First-principles data

ordered Ba0.5Ca1.5ZnNAs (Pm) by PET-OMat-S (machine-learned potential) -> volume 21.9 Å³/atom
Ti2WAl2 (C2/m), external pressure of 15 GPa by GGA-PBEsol -> volume 14.4 Å³/atom
B1 strontia, biaxially strained by +2% in the (110) plane by optB86b-vdW -> hole mass (harmonic mean over directions) 0.913 m_e
RbAlSe2O8 (P-3m1), external pressure of 8 GPa by DFT-LDA -> mean electron mass 0.51 m_e